{"compound": "w-aluminium nitride", "system": "Hf_Al-Hf_Al pair, charge -1, spin 1/2, about Cs symmetry, nucleus: N with 2 Al at 1.77 to 1.83 Å and 2 Hf at 2.09 Å, 2.09 Å from the atom with the most spin", "method": "r²SCAN on HSE06 geometries", "remark": "the sign means little, as η is near 1", "quadrupolar coupling constant C_Q for nitrogen-14 [MHz]": -0.72}